Simulation summary

Crystal	Space group	Method	Largest atomic spin magnetic moment [μB]
β-oxygen	R3̄m	PBEsol+D3(BJ)	0.626